Calculated properties

With DFT (PBEsol), we obtain for diffusion of the pair of substitutional Nb and a vacancy on Ni sites along the Σ5 (310)[001] symmetric tilt grain boundary in CsCl-type NiAl (remark: not checked against measurements) a defect segregation energy, E$_{seg}$, from the NiAl bulk to the boundary (negative for attraction) of -2.20 eV.